Simulation summary

| crystal | symmetry | method | remark | result |
|---|---|---|---|---|
| Ba$_{2}$OsBiO$_{6}$ | #148 | r2SCAN+rVV10 | not the ground state | direction-averaged hole mass m$_{h}$ (harmonic mean) 2.020 m_e; maximum spin magnetic moment on a single atom 1.621 μ_B |
| LuSc2InN4 | I4/mmm | DFT-PBEsol | doubtful: two programs disagree under PBEsol | direction-averaged hole mass m$_{h}$ (harmonic mean) 0.381 m_e |
| Sc$_{3}$Se$_{2}$SF$_{3}$ | #155 | DFT-PBEsol | - | direction-averaged hole mass m$_{h}$ (harmonic mean) 0.436 m_e; modulus of rigidity (Hill average) 42.41 GPa; Young's modulus E in the Hill approximation 113.1 GPa; elastic tensor component C$_{11}$ 188.8 GPa; elastic tensor component C$_{12}$ 129.4 GPa |
| BaSr$_{2}$BPO$_{3}$ | #186 | r2SCAN+D3(BJ) | doubtful | direction-averaged hole mass m$_{h}$ (harmonic mean) 1.073 m_e |
| AlNbO$_{4}$ | #30 | r2SCAN+D3(BJ)-ATM | - | direction-averaged hole mass m$_{h}$ (harmonic mean) 2.001 m_e |
| MgGa$_{2}$Se$_{4}$ | #121 | EV93 | - | direction-averaged hole mass m$_{h}$ (harmonic mean) 0.745 m_e |
| KGaPo2 | I4/mcm | DFT-r2SCAN | - | direction-averaged hole mass m$_{h}$ (harmonic mean) 0.513 m_e |
| Ca3SrO4 | Cmmm | optPBE-vdW | - | direction-averaged hole mass m$_{h}$ (harmonic mean) 0.877 m_e |